Calculated properties

C2H4 on β-Ga2O3(010) with a fluorinated surface of 2.9 terminal and 8.7 bridging F per nm², coverage 0.73 per nm², intact | r2SCAN+rVV10 (remark: the surface is metastable, as it has a lower form; a bond of the surface opens) | shortest interfacial C-Ga bond, adsorbate C to substrate Ga: 2.28 Å | largest C-C bond length change upon adsorption: 0.032 Å | largest-magnitude change in C-H bond length on adsorption (signed): 0.006 Å